Simulation summary

formula	theory	remark	refractive index (1550 nm)
non-crystalline antimony-tellurium-sulfur (47 at.% Sb, 29 at.% Te and 24 at.% S)	r²SCAN with HSE06's shift	a learned potential made the glass	4.486
non-crystalline arsenic-sulfur (24 at.% As and 76 at.% S)	r²SCAN with HSE06's shift	a learned potential made the glass	2.309
amorphous Sb10Ge7Se83	r²SCAN with HSE06's shift	a learned potential made the glass	2.786
non-crystalline indium-germanium-tellurium (10 at.% In, 34 at.% Ge and 56 at.% Te)	r²SCAN with HSE06's shift	a learned potential made the glass	4.448
non-crystalline germanium-antimony-selenium (24 at.% Ge, 40 at.% Sb and 36 at.% Se)	r²SCAN with HSE06's shift	a learned potential made the glass	4.409
non-crystalline germanium-tellurium-selenium (39 at.% Ge, 7 at.% Te and 54 at.% Se)	r²SCAN with HSE06's shift	a learned potential made the glass	2.831
non-crystalline germanium-silicon-selenium-sulfur (19 at.% Ge, 22 at.% Si, 45 at.% Se and 14 at.% S)	r²SCAN with HSE06's shift	a learned potential made the glass	2.449
amorphous Ge5S81Te14	r²SCAN with HSE06's shift	a learned potential made the glass	2.496
amorphous In12Se88	r²SCAN with HSE06's shift	a learned potential made the glass	2.811
non-crystalline germanium-antimony-tellurium (9 at.% Ge, 16 at.% Sb and 75 at.% Te)	r²SCAN with HSE06's shift	a learned potential made the glass	4.822
amorphous Ga19Te81	r²SCAN with HSE06's shift	a learned potential made the glass	4.334
non-crystalline tin-antimony-tellurium-sulfur (14 at.% Sn, 46 at.% Sb, 21 at.% Te and 19 at.% S)	r²SCAN with HSE06's shift	a learned potential made the glass	5.113
amorphous Ge37Sb25S38	r²SCAN with HSE06's shift	a learned potential made the glass	3.800
non-crystalline germanium-tellurium-selenium (10 at.% Ge, 36 at.% Te and 54 at.% Se)	r²SCAN with HSE06's shift	a learned potential made the glass	3.512
non-crystalline germanium-antimony-tellurium (39 at.% Ge, 27 at.% Sb and 34 at.% Te)	r²SCAN with HSE06's shift	a learned potential made the glass	5.243
non-crystalline germanium-arsenic-selenium (35 at.% Ge, 28 at.% As and 37 at.% Se)	r²SCAN with HSE06's shift	a learned potential made the glass	3.535